Simulation summary

## amorphous InGaZnO4, O atom (of a hydroxyl; neighbours Zn at 2.08 Å (which has 4 O), Ga at 2.13 Å (5 O), In at 2.18 Å (5 O); H at 0.974 Å; 0.97 Å from the defect) at interstitial H (charge +1; as a hydroxyl; nearest metals Zn at 2.5 Å, Ga at 2.5 Å, In at 2.6 Å, In at 3.4 Å and In at 3.4 Å)
LAK with a full core hole on r2SCAN geometries results
remark: such values missed their lab check; a learned potential made the glass
shift of the onset of the O K-edge absorption (relative to the same atom without the defect): 2.24 eV
shift of the centroid of the O K-edge absorption (relative to the same atom without the defect): 0.37 eV